Calculated properties

r²SCAN predicts that Ir₈Ca₄P₇ [P2₁/m, No. 11] has a permittivity at 633 nm (ε1) of 5.2 and a permittivity at 633 nm (ε2) of 16.